DFT results

Q: What does HISS give for an O vacancy with added F near the interface of SiO2 on the polar faces of 4H-SiC (model 3) (0.8 Å into the amorphous SiO2 from interface 1, the Si face, (0001), of 4H-SiC against SiO2) (remark: one site in one model; shallow levels aren't counted; the passivant doesn't stay bonded at the defect; its depth differs with its charge)?
A: The most stable defect charge state at the valence-band edge of 4H-SiC is 1 e and the thermodynamically stable charge state with the Fermi level at the 4H-SiC CBM is -1 e.

Q: What does HSE06 hybrid DFT give for a near-interface O vacancy plus F at the 4H-SiC(0001)/Al2O3 interface (0.8 Å into the amorphous Al2O3 from interface 1, the Si face, (0001), of 4H-SiC against Al2O3) (remark: one site in one model; shallow levels aren't counted; includes a wider rearrangement of the stack)?
A: The most stable defect charge state at the valence-band edge of 4H-SiC is 1 e and the thermodynamically stable charge state with the Fermi level at the 4H-SiC CBM is -1 e.